Simulation summary

Within transition-state theory on optB88-vdW//r2SCAN+rVV10, the reaction Ru(PhEt)(Et-chd) → Ru(PhEt)* + Et-chd* (Ru(PhEt)(Et-chd) = (1-ethyl-1,4-cyclohexadiene)(ethylbenzene)ruthenium) at a full inhibitor layer of trimethoxy(propyl)silane (bound by Si(nPr)(OMe)3 → SiC5H13O2* + CH3O*; 1.7 per nm²), less one molecule per cell, on clean TiN(100) surface (cell footprint 1.78 nm², gas pressure set to 10 Pa) (remark: not checked against measurements; a by-product's leaving isn't counted; from a constrained structure, not a true saddle; the top may be a constrained point on the way into the layer; with estimated vibrations) is found to have a lg(r_net / s⁻¹) per site, competing pathways excluded, T = 150 °C of 0.5, a lg(r_net / s⁻¹) per site, competing pathways excluded, T = 250 °C of 0.6 and a lg(r_net / s⁻¹) per site, competing pathways excluded, T = 350 °C of 0.6.
Within DFT-r2SCAN, substitutional B on the Si site paired with substitutional C on the Si site (B_Si–C_Si) in α-quartz SiO2 (space group P3221) (charge 0, C1 symmetry, atom: the defect's C, with 3 O as neighbours) is found to have a maximum eigenvalue of the atom's 3×3 on-site Hessian block (all other atoms frozen) of 94.9 eV/Å², an on-site IFC (intermediate axis, other atoms fixed) of 50.3 eV/Å² and a smallest eigenvalue of the on-site force-constant matrix with all other atoms held fixed of 21.2 eV/Å².
the dissociative attachment process e + IrFCl2 → F + IrCl2⁻ in the gas phase was studied in PBE0-D3(BJ)//ωB97X-D3(BJ) (remark: not checked against measurements), where its thermochemical threshold Eth(0 K) equals 0.27 eV.
Within HSE06 band edges on the r2SCAN+rVV10 line-up, a shorted capacitor of monoclinic (P21/c) ZrO2 (001) between Mo(110) electrodes (8 cation planes thick, clamped to the polar phase's lattice, twofold axis a along the polar phase's long axis, bcc Mo strained to fit the film, abrupt single-domain model) (remark: this method missed its lab check) is found to have an interfacial EC − EF (top and bottom average) of 1.32 eV and a hole barrier height averaged over both interfaces of 3.96 eV.
Within transition-state theory on ωB97M-V//r2SCAN+rVV10, the reaction Ge-H* + Ge2H6 → Ge-GeH2(GeH3)* + H2 on Si0.5Ge0.5(100)-(2×1) slab with one H adsorbed on each atom of the surface dimers (cell footprint 1.22 nm², gas pressure set to 10 Pa) (remark: not checked against measurements; one random arrangement of the alloy) is found to have a 250 °C desorption rate constant of the gaseous product, as log10(k/s⁻¹) of 12.2.
Within DFT-PBEsol, hexagonal Ti3Rh2In3 (space group P-62m) (geometry optimized at the r²SCAN level) is found to have a ⟨vF⟩ of 2.97 ×10⁵ m/s.
Within r2SCAN with a full core hole, an O atom (neighbours Ga at 1.85 Å (which has 4 O), Ga at 1.96 Å (5 O), In at 2.16 Å (5 O)) in InGaZnO4 with an amorphous structure (pristine, quenched model 1, 1 eV broadening, energies calibrated against the measured ZnO peak) (remark: such values missed their lab check; a learned potential made the glass) is found to have an oxygen K-edge XAS onset (0.25 Mb cross-section threshold) of 532.38 eV, an O K-edge absorption centroid position in the 528–548 eV window of 538.58 eV, a photon energy of the 1st of 2 absorption maxima at the oxygen K edge of 534.2 eV and an O K-edge photoabsorption peak location (no. 2 of 2) of 543.3 eV.
Within HSE06-D3(BJ)//r2SCAN+rVV10, the reaction N-H* + SiH3(NSi2H6) → N-SiH3* + disilazane on amorphous Si3N4 with 4.3 NH2 and 4.3 NH per nm² (1.16 nm² cell) (remark: r2SCAN+rVV10 missed its lab check on barriers; its edge-sharing tetrahedra may be unusually reactive; one patch of a glass that a learned potential made; the slab has a lower form) is found to have an activation energy from the adsorbed state of 0.98 eV and an apparent barrier (transition state vs. separated reactants) of 0.07 eV.
Within RPBE, half-Heusler MgAuSn (remark: not checked against measurements) is found to have an electron-phonon coupling strength λ of 0.340, an electron–phonon transport coupling parameter of 0.315 and a logarithmic average phonon frequency ω_log of 10.7 meV.
the reaction Ru(Me-amd)* + H* → Ru* + HMe-amd* on Ru/Si-terminated CsCl-type RuSi(110) (HMe-amd: N,N'-dimethylacetamidine, Me-amd: N,N'-dimethylacetamidinate) was studied in harmonic transition-state theory on rev-vdW-DF2 (remark: this method missed its lab check on barriers; only an estimate, as no saddle converged), where its base-10 logarithm of the per-site forward rate constant in s⁻¹ at 200 °C and unit coverages equals -1.1, its base-10 logarithm of the per-site forward rate constant in s⁻¹ at 300 °C and unit coverages equals 1.1, its base-10 logarithm of the per-site forward rate constant in s⁻¹ at 400 °C and unit coverages equals 2.6 and its log10 of the site-normalized backward rate constant in s⁻¹ at unit coverages, 300 °C equals 8.1.
The etch step (*Si)SiCl3 + Cl(g) → *Si• + SiCl4(g) (Cl• breaking the last Si-Si back bond; once the site has reacted with 2 HCl) on Si(111), with one H on each top Si atom (1.15 nm² cell) was studied in HSE06-D3(BJ)//r2SCAN+rVV10 (remark: this method missed its lab check on barriers; a barrierless path may exist; its electronic state is in doubt; semilocal DFT tends to lower or remove radicals' barriers; the path was followed in a higher electronic state; without the halogen atom's spin-orbit coupling), where its energy of the transition state relative to the isolated reactants equals 0.30 eV.
Within r2SCAN on r2SCAN+rVV10 geometries, an unsupported 6-cation-layer ZrO2 (010) slab cleaved from the centrosymmetric orthorhombic Pbcn phase (orientation given in the axes of a 5.0 × 5.6 × 5.2 Å cell, both faces clean) (remark: not checked against measurements) is found to have an energy of the parent bulk crystal relative to the bulk monoclinic (P21/c) phase of 125.9 meV per cation.
S diffusing interstitially in monoclinic Ga2O3 (path: the lowest for long-range travel along one line, charge 0) was studied in DFT-r2SCAN (remark: a rival form or path lies close; not checked against measurements), where its migration volume (positive if pressure raises the barrier) equals -3.0 Å³, its strain derivative of the migration barrier for biaxial strain in the (001) plane (tensile positive) equals 100 meV/% and its strain sensitivity of the diffusion (migration) barrier, ∂Em/∂ε, uniaxial stress along [100], tension positive equals 9 meV/%.
The etch step *TiBr2 + HBr(g) → *TiBr2-Br + H (on 1 O) (HBr splitting its H-Br bond; once the site has reacted with 2 HBr) on bare anatase TiO2(101) (1.16 nm² cell) was studied in r2SCAN+rVV10 (remark: the reference surface relaxed to a lower form; the saddle covers only a later part of the step; the site starts with other ligands than the equation's), where its change in outward dipole moment per cell from the initial surface to the transition state equals 0.04 e Å.
Within DD-PBE0, one added water molecule (whole or as two hydroxyls) in amorphous In-Ga-Zn oxide (In:Ga:Zn = 3:1:1) (at a site beside a void where it rests at charge 0 as two hydroxyls, with O bonded to In at 2.15 Å, In at 2.18 Å, Zn at 2.24 Å, and O bonded to In at 2.12 Å, In at 2.29 Å) (remark: a learned potential made the glass; not checked against measurements, and a related check on crystals missed; one site in one model) is found to have an energy of the hydroxyl pair with respect to the undissociated molecule of -0.51 eV.
Within ωB97M-V/SMD//B3LYP-D4, Ge-Ge scission by HF2⁻(aq) (Ge model cluster: GeH(GeH3)2-GeH3) (adduct-free direct pathway, 1 M etchant, 3 added explicit waters) (remark: this method missed its lab check) is found to have an electronic energy of the reactant complex relative to the isolated reactants of -26.1 kJ mol⁻¹, an electronic energy of the transition state relative to the separated reactants (Ge-F forms, Ge-Ge breaks and H transfer) of 101.7 kJ/mol and an electronic energy ΔE of the product complex referenced to the free reactants of -12.7 kJ mol⁻¹.
Within r2SCAN+rVV10, a shorted ferroelectric capacitor with P4mm PbTiO3(001) meeting the terminal Ru plane of RuAl(001) at both interfaces (17-cation-layer film, PbO termination, CsCl-structured RuAl strained to the film lattice, abrupt monodomain model) (remark: not checked against measurements; the electrode is strained by up to 8.0%) is found to have a zero-field P⊥ of the film-center structure of 95.3 μC/cm2, an electric displacement D at the film center of 95.6 μC/cm2 and an out-of-plane strain at the film centre with respect to bulk constrained to the same in-plane lattice of 0.6 %.
the gas-phase oxidative addition RhCp(CO) + CH3OH → RhH(CH3O)Cp(CO) was studied in PBE0-D3(BJ)//ωB97X-D3(BJ) (remark: the same calculation in ωB97M-V missed its lab check on activation energies), where its enthalpy barrier at 298 K with respect to the free reactants on the singlet potential energy surface equals 3.1 kJ mol⁻¹.
An H atom (neighbours Ga at 1.67 Å (which has 3 O), Ga at 1.88 Å (3 O); nearest O at 2.71 and 2.72 Å) at an O vacancy holding one H (charge 0; as H on metal; the missing O was bonded to 3 Ga; nearest metals Ga at 1.8 Å, Ga at 1.9 Å, Ga at 2.8 Å, Ga at 2.9 Å and Zn at 3.4 Å) in amorphous Ga-Zn oxide (Ga:Zn = 5:1) was studied in DFT-r2SCAN (remark: not checked against measurements; a learned potential made the glass; the structure isn't a minimum in HSE06; this form is never the stable one in HSE06), where its A_iso(¹H) equals 87 MHz, its principal ¹H hyperfine coupling constant of least magnitude equals 79.0 MHz, its principal hyperfine parameter Aii of ¹H (second largest in magnitude) equals 80.0 MHz and its largest-magnitude principal value of the ¹H hyperfine tensor equals 102 MHz.
Within r2SCAN-D4//ωB97X-D3(BJ), the reaction W(PF3)2(g) + e⁻ → W(PF3)⁻(g) + PF3(g) (remark: not checked against measurements; a ground state's spin is unsure) is found to have a thermochemical threshold Eth(0 K) of 0.49 eV.
gas-phase silyl group transfer between TiF4 and SiH4 producing Ti(SiH3)F3 and HF was studied in CCSD(T)//ωB97X-D3(BJ) (remark: not checked against measurements), where its heat of reaction ΔH at 298 K equals 187.9 kJ mol⁻¹.
the gas-phase reaction SbH2(iPr) → SbH2 + iPr was studied in a collision-limit estimate on PBE0-D3(BJ) (remark: not checked against measurements), where its upper bound on log10(k∞/s⁻¹) at 200 °C equals -3.7, its upper bound on log10(k∞/s⁻¹) at 300 °C equals 0.2 and its upper bound on log10(k∞/s⁻¹) at 400 °C equals 2.9.
Within harmonic transition-state theory on rev-vdW-DF2, the loss of one H atom from adsorbed CH3CNHC to the Rh(111) surface, leaving CH3CNC* and H* (remark: this method missed its lab check on barriers) is found to have a log10 kf(200 °C) in s⁻¹ of 0.6, a log10 kf(300 °C) in s⁻¹ of 2.7, a log10 kf(400 °C) in s⁻¹ of 4.2 and a log10 of the site-normalized backward rate constant in s⁻¹ at unit coverages, 300 °C of 1.7.
Within PBE0-D3(BJ)//ωB97X-D3(BJ), the reaction YCl2Br(g) + e⁻ → YClBr⁺(g) + Cl(g) + 2e⁻ (remark: not checked against measurements) is found to have a thermochemical threshold Eth(0 K) of 11.79 eV.